At the transition-state theory on HSE06-D3(BJ)//r2SCAN+rVV10 level, the reaction O-H* + HfCl4 → O-HfCl3* + HCl at a full inhibitor layer of methanethiol (bound by MeSH + OH* → CH3S* + H2O; 3.3 per nm²), less one molecule per cell, on a-HfO2 with an OH site density of 6.7 sites/nm² (A = 1.19 nm², P = 10 Pa) (remark: not checked against measurements; from a constrained structure, not a true saddle; one patch of a glass that a learned potential made; with estimated vibrations) shows a log10[k(250 °C)/s⁻¹] for the adsorbed precursor state reacting of 2.5 and a log10 of the fraction of impinging molecules that react at 250 °C of 0.0. According to transition-state theory on optB88-vdW//r2SCAN+rVV10, the reaction O-H* + Mo(MeCp)(CO)2(NO) → O-Mo(CO)2(NO)* + MeCpH (Mo(MeCp)(CO)2(NO) = dicarbonyl(methylcyclopentadienyl)(nitrosyl)molybdenum) at a full inhibitor layer of acetic acid (bound by AcOH + OH* → C2H3O2* + H2O; 3.4 per nm²), less one molecule per cell, on a-SiO2 with an OH site density of 4.1 sites/nm² (A = 1.45 nm², P = 10 Pa) (remark: not checked against measurements; a higher saddle may lie on the way; an unconfirmed saddle; one patch of a glass that a learned potential made; the slab has a lower form; with estimated vibrations) has a log10[k(250 °C)/s⁻¹] for the adsorbed precursor state reacting of -2.2. At the transition-state theory on optB88-vdW//r2SCAN+rVV10 level, the reaction Hf(NMe2)4 → Hf(NMe2)3* + NMe2* (Hf(NMe2)4 = tetrakis(dimethylamido)hafnium) at a full inhibitor layer of 1-hexene (bound by BuCHCH2 → C6H11* + ½ H2; 3.4 per nm²) on clean (110) facet of W (A = 1.48 nm², P = 10 Pa) (remark: not checked against measurements; from a constrained structure, not a true saddle; with estimated vibrations) shows a log10[k(250 °C)/s⁻¹] for the adsorbed precursor state reacting of -28.5. According to transition-state theory on optB88-vdW//r2SCAN+rVV10, the reaction RuO4 → RuO3* + O* at a full inhibitor layer of butyltrihydroxysilane (bound by Si(nBu)(OH)3 → SiC4H11O3* + ½ H2; 5.4 per nm²) on clean (111) facet of Cu (A = 1.48 nm², P = 10 Pa) (remark: not checked against measurements; a higher saddle may lie on the way; from a constrained structure, not a true saddle; the inhibitors move aside, over an unknown barrier; the reference layer relaxed to a lower form; with estimated vibrations) has a log10[k(250 °C)/s⁻¹] for the adsorbed precursor state reacting of -17.6.